We ran scalar-relativistic PBE0 on the isolated neutral F–Re diatomic system (state: lowest found, energy reference: free atoms) (remark: not checked against measurements) and found that its E$_{int}$ at R = 0.5 Å is 983.8 eV, its E$_{int}$ at R = 0.6 Å is 531.6 eV and its E$_{int}$ at R = 0.7 Å is 292.8 eV.

When the gas-phase protolysis SnCl4 + CH3OH → Sn(CH3O)Cl3 + HCl is calculated with transition-state theory with Eckart tunneling on PBE0-D3(BJ)//ωB97X-D3(BJ) (remark: the same calculation in ωB97M-V missed its lab check on rates), the log₁₀ of the second-order rate constant (cm³ molecule⁻¹ s⁻¹) in the infinite-pressure limit at 100 °C is -20.1, the log₁₀ of the second-order rate constant (cm³ molecule⁻¹ s⁻¹) in the infinite-pressure limit at 200 °C is -18.7, the log₁₀ of the second-order rate constant (cm³ molecule⁻¹ s⁻¹) in the infinite-pressure limit at 300 °C is -17.8 and the log₁₀ of the second-order rate constant (cm³ molecule⁻¹ s⁻¹) in the infinite-pressure limit at 400 °C is -17.1.

We ran r2SCAN meta-GGA on ZrO$_2$ (polar orthorhombic, No. 29) doped with Sc and Ta on 12.5% and 12.5% of the cation sites respectively (zero stress, single Zr$_{24}$Sc$_4$Ta$_4$O$_{64}$ SQS cell, homogeneous polarization switching with polar and spacer layers interchanged) (remark: not checked against measurements) and found that its reaction energy of polarization switching, E$_{final}$ − E$_{initial}$, without dopant rearrangement is 2.5 meV per formula unit and its P$_s$ along c (ΔP/2) is 51.8 μC/cm².

When hydrogen at an interstitial site in zinc-blende gallium(III) phosphide (energetically preferred configuration in each charge state) is calculated with r2SCAN meta-GGA (remark: not checked against measurements), the relaxation volume in charge state -1 with the Fermi level at the valence band maximum is 2.3 Å^3, the relaxation volume in charge state -1 with the Fermi level at the conduction band minimum is 5.4 Å^3, the gradient of formation energy against tensile biaxial strain, (001) plane, charge -1, p-type limit (E$_F$ at VBM) is -15 meV/%, the dE_f/dε for uniaxial stress ∥ [110] (ε > 0 in tension, q = -1, E$_F$ = E$_{VBM}$, min. over orientations) is -15 meV/% and the strain coefficient of the formation energy (tension positive) for uniaxial loading along [110] with free lateral relaxation, most positive over orientations, charge -1, Fermi level at E$_V$ is 0 meV/%.

We ran rev-vdW-DF2 with HSE06 band edges on vanadium replacing zirconium in PZT 50/50 (R3m, No. 160) (each chemical potential set to the energy per atom of the pure element) (remark: not checked against measurements) and found that its formation energy with the Fermi level at midgap is 2.64 eV and its most stable charge state with the Fermi level at midgap is 1 e.

When scission of surface-bound CHCHCHCHC into surface-bound CHCHCHC and CH on the Al/Ni termination of NiAl(110) is calculated with rev-vdW-DF2 (remark: not checked against measurements), the reaction energy relative to isolated adsorbed species, without coadsorbate interactions is 0.46 eV.

When antimony replacing boron in zinc-blende boron phosphide (F$\bar{4}$3m, No. 216) (q = +1, 1 unpaired spin, defect density 1e20 cm⁻³, RTA at 300 K without phonon-carrier scattering) is calculated with r²SCAN + T-matrix and Boltzmann transport (remark: this method missed its lab check on dopants that give free carriers; leaves out scattering by the defect's spin or reorientation), the vibrational frequency below which modes carry 50% of the phonon heat flux is 6.0 THz and the phonon mean free path Λ corresponding to a normalized cumulative thermal conductivity of 50% is 95 nm.

We ran optB88-vdW//rev-vdW-DF2 on SiCl$_4$/Rh(211) (remark: the same calculation in rev-vdW-DF2 missed its lab check on binding energies) and found that its free energy of adsorption with harmonic vibrational contributions at 200 °C and 10 Pa is 0.29 eV, its free energy of adsorption with harmonic vibrational contributions at 300 °C and 10 Pa is 0.52 eV and its free energy of adsorption with harmonic vibrational contributions at 400 °C and 10 Pa is 0.76 eV.

When the gas-phase dissociative ionization e⁻ + LaCp → La + Cp⁺ + 2 e⁻ is calculated with ωB97M-V//ωB97X-D3(BJ) (remark: not checked against measurements; a ground state's spin is unsure; spin-contaminated; an atom's spin-orbit lowering may be too small), the thermochemical threshold at 0 K is 12.40 eV.

When the isolated neutral Co–Cd diatomic system (state: lowest found, energy reference: free atoms) is calculated with scalar-relativistic LDA (remark: not checked against measurements), the E$_{int}$ at R = 0.3 Å is 8200.5 eV, the E$_{int}$ at R = 0.35 Å is 5516.1 eV, the E$_{int}$ at R = 0.4 Å is 3833.8 eV, the E$_{int}$ at R = 0.45 Å is 2758.9 eV, the E$_{int}$ at R = 0.5 Å is 2014.3 eV and the E$_{int}$ at R = 0.6 Å is 1057.0 eV.

We ran r2SCAN meta-GGA on a Zn atom (neighbours O at 1.91, 1.93, 2.00 and 2.06 Å; nearest metal In at 2.84 Å) in amorphous InGaZnO_x (In/Ga/Zn molar ratio 10/1/1) (non-defective cell, melt-quench realization 3) (remark: not checked against measurements; a learned potential made the glass) and found that its Zn 1s binding energy shift in the initial-state approximation, relative to the Zn mean in the pristine film is 0.43 eV.

When an isolated slab with 8 metal-atom layers built from bulk ferroelectric Pca21 Hf$_{0.5}$Zr$_{0.5}$O$_2$ in the (001) orientation (P ∥ c, alternating Hf/Zr planes, 2 H$_2$O(ads) per face and 1 H⁺ moved (P+ face → P− face) per 26 Å²) is calculated with r²SCAN+rVV10 (remark: not checked against measurements), the interlayer spacing between cation layers 7 and 8 (numbered from the positively polarized surface) is 2.517 Å.

When the decomposition of surface-bound CH$_3$C(O)$_2$CHC(CH$_3$)O to surface-bound CH$_3$C(O)$_2$CHC(CH$_2$)O and hydrogen adatom on Ru(10$\bar{1}$5) is calculated with harmonic transition-state theory on RPBE//rev-vdW-DF2, the 200 °C forward rate constant, log10(k/s⁻¹) is 9.3, the 300 °C forward rate constant, log10(k/s⁻¹) is 9.9, the 400 °C forward rate constant, log10(k/s⁻¹) is 10.3 and the log10(k$_{rev}$/s⁻¹) at 300 °C, per site at unit coverages is 5.0.

When gaseous AlMe3(thf)⁺ (doublet, cation of: trimethyl(tetrahydrofuran)aluminium) is calculated with ωB97X-D3(BJ), the shortest center-to-ligand Al-C distance is 1.933 Å, the largest Al–C separation between centre and ligand is 2.354 Å, the d(Al–O) is 1.861 Å, the smallest ∠(C–Al–C) is 99 degrees, the largest C–Al–C bond angle is 136 degrees and the min ∠C-Al-O is 98 degrees.

We ran HSE06-D3(BJ)//r²SCAN+rVV10 on the reaction Hf* + F* + Si(CH3)3(OCH3)(g) → Hf(OCH3)* + SiF(CH3)3(g) at a top Hf atom (originally bonded to 5 F and 1 O) on amorphous HfO$_2$ surface with an F coverage of 6.7 nm⁻² (1.19 nm² surface cell) (remark: not checked against measurements; one patch of a glass that a learned potential made; the surface is metastable, as it has a lower form) and found that its ΔE of ligand uptake is -0.54 eV.

When an O atom (neighbours Ga at 1.82 Å (which has 4 O), In at 2.06 Å (4 O), In at 2.24 Å (5 O); 3.21 Å from the defect) at an O vacancy (charge +2; the missing O was bonded to 2 Ga and 1 Zn; nearest metals Zn at 2.1 Å, Ga at 2.7 Å, Ga at 2.9 Å, Ga at 3.3 Å and Ga at 3.3 Å) in amorphous In-Ga-Zn oxide (In:Ga:Zn = 1:2:1) (1 eV broadening, energy scale calibrated to ZnO's measured peak) is calculated with r²SCAN with a full core hole (remark: not checked against measurements; a learned potential made the glass; includes a lasting rearrangement of the glass), the peak absorption cross section at the oxygen K edge (1st peak out of 4) is 0.79 Mb, the cross section at the 2nd of 4 maxima in the O K-edge NEXAFS is 0.80 Mb, the O K-edge XANES peak cross-section (peak 3 of 4) is 0.95 Mb and the O K-edge NEXAFS peak height (absolute cross section, 4th of 4 peaks) is 0.37 Mb.

When HBr-treated TiO$_2$ anatase (101) (bare before treatment, 0.9 HBr/nm² adsorbed) (1.16 nm² surface cell) is calculated with r²SCAN+rVV10, the back bonds broken per computational cell is 0.0.

We ran r²SCAN+rVV10 on PCl3 adsorbed on bare Ge(100), with buckled dimers (p(2×2)) (1.28 nm² cell) and found that its adsorption energy for molecular (undissociated) adsorption, negative if favourable is -0.95 eV.

We ran TASK on a single Si vacancy in the near-interface region of SiO$_2$ on (110)-oriented Si (6.7 Å into the Si from interface 1, at a site bonded to 4 Si) (remark: one site in one model; a nearby site is lower; a lower state of another sort isn't counted; the same calculation in HSE06 missed its lab check) and found that its spacing of the (q/q−1) and (q+1/q) charge transition levels, U_eff = ε(q/q−1) − ε(q+1/q), at q = +1 is 0.37 eV and its spacing of the (q/q−1) and (q+1/q) charge transition levels, U_eff = ε(q/q−1) − ε(q+1/q), at q = -1 is 0.02 eV.

We ran PBEsol + Boltzmann transport with a constant relaxation time on beta-MoB (Cmcm) (r2SCAN structure, axes c < a < b) (remark: the same calculation in r2SCAN missed its lab check on Hall coefficients for a constant mean free path) and found that its ordinary low-field Hall coefficient R$_H$ for B ∥ a at 295 K (negative for electrons) is -0.869 ×10⁻¹⁰ m³/C, its weak-field ordinary Hall coefficient at 295 K with the magnetic field along the b axis is -0.907 ×10⁻¹⁰ m³/C, its 295 K low-field ordinary Hall coefficient (B along c, electrons negative, holes positive) is -1.94 ×10⁻¹⁰ m³/C and its ordinary Hall effect (OHE) coefficient averaged over orientations at 295 K (weak field, negative for electrons) is -1.24 ×10⁻¹⁰ m³/C.

We ran scalar-relativistic MP2 on the isolated neutral Rh–Re diatomic system (lowest-energy spin-unrestricted solution found) (remark: less sure, as one determinant describes the pair poorly; unlike r2SCAN's) and found that its number of unpaired electrons (n$_α$ − n$_β$) at r = 2.2 Å is 2.

We ran r2SCAN meta-GGA on a Ga atom (bonded to 4 O; 3.86 Å from the defect) at interstitial H (charge -1; as a hydroxyl; nearest metals Ga at 2.4 Å, Ga at 2.5 Å, Zn at 2.5 Å, Zn at 3.2 Å and In at 3.4 Å) in underdense amorphous InGaZnO$_4$ of density 4.75 g/cm³ (remark: not checked against measurements; a learned potential made the glass; metals trap two of the electrons, and in HSE06 such forms are almost never as stable as charge +1; includes a lasting rearrangement of the glass; without the cell's charged background, about 0.2 eV higher per unit of positive charge; with the core hole its sign may differ) and found that its Ga 1s binding energy shift in the initial-state approximation, relative to the Ga mean in the pristine film is 0.50 eV and its Ga 1s BE shift (initial state only, same atom, defective minus pristine) is 0.32 eV.

When a surface Ti atom (bonded to 5 N, and to N of the adsorbate; 0.1 Å below the adsorbate-free surface's top heavy atom; one of 2 alike) beside intact adsorbed SiH(NMe2)3 on bare TiN(100) (coverage 0.86 per nm²) is calculated with RPBE ΔSCF on r²SCAN+rVV10 geometries (remark: its lab check passed, but had no case like this; its calibration, in a metal, may not carry over), the titanium 2p3/2 electron binding energy below the Fermi level after calibration against a single experimental peak is 454.74 eV.

When gaseous VI2⁺ (triplet, cation of: vanadium diiodide) is calculated with r²SCAN-D4//ωB97X-D3(BJ) (remark: the singlet is spin-contaminated, so the true gap is probably about twice this), the singlet energy relative to the triplet (without ZPE) is 0.51 eV.